Calculated properties

Formula & Space group & Theory & Remark & Result \\
\hline
Ca(OH)2 & Fdd2 & hybrid DFT (HSE06) & - & theoretical smallest direct gap 6.53 eV \\
ZnCr$_2$F$_6$ & P2$_1$/c & hybrid DFT (HSE06) & - & theoretical energy gap 3.35 eV \\
MgTe$_2$ & P$\bar{4}$2$_1$m & rev-vdW-DF2 & - & theoretical ΔE (lowest direct gap − fundamental gap, free-standing 1L) 0.44 eV; monolayer ionization potential 5.61 eV; vacuum level difference across the freestanding monolayer 0.00 eV; theoretical band gap shift of the free-standing single layer relative to the bulk 0.32 eV; net magnetic moment per unit area of a freestanding monolayer 0 μB per nm² \\
RaCu$_2$SnTe$_4$ & I222 & r²SCAN+rVV10 & - & theoretical energy gap 0.13 eV \\
RbLu(O$_2$)$_2$ & I$\bar{4}$2d & DFT (r2SCAN) & - & heat of formation -1.96 eV atom⁻¹ \\
Be$_2$As$_2$O$_7$ & Cm & r²SCAN+rVV10 & - & mass per unit volume 3.94 g/cm³; ΔE vs. competing phases 139 meV per atom; cohesive energy (E$_{coh}$) 4.88 eV atom⁻¹ \\
BaHfSe$_3$ & Cmcm & r²SCAN+rVV10 & the crystal is unstable & reaction energy ΔE$_{rxn}$ for decomposition releasing Se(s) 1.87 eV per Se atom \\
MnRh$_2$Se$_4$ & Cm & r²SCAN+rVV10 & - & maximum on-site magnetic moment 3.91 Bohr magnetons; volume magnetization μ$_{0M}$ 0.00 T; energy by which FM order is favored over the best competing order -89 meV per magnetic atom \\